{"compound": "TlHgCl3", "space_group": "Pnma", "system": "(110) surface", "method": "r2SCAN+rVV10", "surface energy σ [J m⁻²]": 0.27}
{"compound": "(041) Ca₅Ga₂As₆ surface", "space_group": "Pbam, No. 55", "method": "r2SCAN+rVV10", "surface energy σ [J m⁻²]": 0.87}
{"compound": "(110) Y₆Bi₁₇NbO₃₆ surface", "space_group": "P1, No. 1", "method": "r²SCAN", "remark": "perhaps lowered by a distortion", "surface energy σ [J m⁻²]": 0.53}
{"compound": "(130) VCr₂C₂ surface", "space_group": "Cmcm, No. 63", "method": "r²SCAN", "surface energy σ [J m⁻²]": 2.04}
{"compound": "Li2SrGeSe4", "space_group": "I-42m", "system": "(001) surface", "method": "r2SCAN+rVV10", "surface energy σ [J m⁻²]": 0.62}
{"compound": "LiPbI3", "space_group": "R-3", "system": "(0001) surface", "method": "r2SCAN+rVV10", "surface energy σ [J m⁻²]": 0.07}
{"compound": "cupromolybdite (Cu₃Mo₂O₉)", "system": "(001)-oriented surface", "method": "r²SCAN", "surface energy σ [J m⁻²]": 0.38}
{"compound": "(101̄2) Zr₂Be₂In surface", "space_group": "P3̄m1, No. 164", "method": "r²SCAN", "remark": "perhaps lowered by a distortion", "surface energy σ [J m⁻²]": 0.19}
{"compound": "Zr3InC", "space_group": "Cmcm", "system": "(021) surface", "method": "r²SCAN", "surface energy σ [J m⁻²]": 1.86}
{"compound": "(101) RbPd₄S₂ surface", "space_group": "P4₂/mnm, No. 136", "method": "r²SCAN", "surface energy σ [J m⁻²]": 0.57}
{"compound": "Zr8N7", "space_group": "P4/mmm", "system": "(001) surface", "method": "r²SCAN", "surface energy σ [J m⁻²]": 1.57}
{"compound": "HfGeSe3", "space_group": "Pnma", "system": "(103) surface", "method": "r2SCAN+rVV10", "surface energy σ [J m⁻²]": 0.21}
{"compound": "(105) CaZnBi₂ surface", "space_group": "I4/mmm, No. 139", "method": "r²SCAN", "surface energy σ [J m⁻²]": 0.40}
{"compound": "(001) Ca₃AlAs₃ surface", "space_group": "Pnma, No. 62", "method": "r²SCAN", "surface energy σ [J m⁻²]": 0.63}
{"compound": "Sr12Al14O33", "space_group": "I-4", "system": "(110) surface", "method": "r²SCAN", "remark": "perhaps lowered by a distortion", "surface energy σ [J m⁻²]": 1.10}
{"compound": "(150) Hg₂InBr surface", "space_group": "Cmcm, No. 63", "method": "r2SCAN+rVV10", "surface energy σ [J m⁻²]": 0.36}
{"compound": "(101̄1) Pd₃S₈ surface", "space_group": "R3̄, No. 148", "method": "r2SCAN+rVV10", "surface energy σ [J m⁻²]": 0.48}
{"compound": "(100) Ir₂BeAl surface", "space_group": "Fm3̄m, No. 225", "method": "r²SCAN", "surface energy σ [J m⁻²]": 2.86}
{"compound": "(112̄) Bi₅Ir₂O₁₂ surface", "space_group": "C2/m, No. 12", "method": "r²SCAN", "remark": "perhaps lowered by a distortion", "surface energy σ [J m⁻²]": 0.41}
{"compound": "(112̄0) FeCo₃Ge surface", "space_group": "R3̄m, No. 166", "method": "r²SCAN", "surface energy σ [J m⁻²]": 2.02}
{"compound": "(221) A15 Nb₃Si surface", "space_group": "Pm3̄n, No. 223", "method": "r²SCAN", "surface energy σ [J m⁻²]": 2.18}
{"compound": "TaNi15Si24", "space_group": "P3m1", "system": "(10-10) surface, no spin", "method": "r²SCAN", "surface energy σ [J m⁻²]": 1.46}
{"compound": "spinel CdIn2O4", "space_group": "Fd-3m", "system": "(100) surface", "method": "r²SCAN", "surface energy σ [J m⁻²]": 1.17}
{"compound": "(105) Ho₅ZnIn₄ surface", "space_group": "P4/mmm, No. 123", "method": "r²SCAN", "surface energy σ [J m⁻²]": 1.03}
{"compound": "(0001) Mg₄Pt₂AlSi surface", "space_group": "P6̄m2, No. 187", "method": "r2SCAN+rVV10", "surface energy σ [J m⁻²]": 1.05}
{"compound": "(001) LaMg₈Al₄ surface", "space_group": "I4/mmm, No. 139", "method": "r²SCAN", "surface energy σ [J m⁻²]": 0.83}
{"compound": "(112) orthorhombic MnNiSi surface", "method": "r²SCAN", "surface energy σ [J m⁻²]": 1.86}
{"compound": "(301) Pd₆CuZn₂ surface", "space_group": "P4₂/mnm, No. 136", "method": "r²SCAN", "surface energy σ [J m⁻²]": 1.49}
{"compound": "(011̄2) LaAgO₂ surface", "space_group": "R3̄m, No. 166", "method": "r²SCAN", "surface energy σ [J m⁻²]": 0.57}
{"compound": "Y7Ag3", "space_group": "P63mc", "system": "(0001) surface", "method": "r²SCAN", "surface energy σ [J m⁻²]": 1.09}
{"compound": "(101̄0) LaPt₄B surface", "space_group": "P6/mmm, No. 191", "method": "r²SCAN", "surface energy σ [J m⁻²]": 1.56}
{"compound": "ZnBeSi2N4", "space_group": "I-4", "system": "(112) surface", "method": "r2SCAN+rVV10", "remark": "may be polar", "surface energy σ [J m⁻²]": 3.26}